With r²SCAN+rVV10, we obtain for the reaction BuSH → SBu* + H* (by S-H scission, on the surface's metal atoms; BuSH = butanethiol) on Cu(100), with half a layer of Cl in fourfold hollows (c(2×2)) (1.01 nm² cell) (remark: other bonds change too) a Bader atomic charge of the S atom taking part in the reaction, at the transition state of -0.26 e and a Bader atomic charge of the H atom taking part in the reaction, at the transition state of -0.04 e.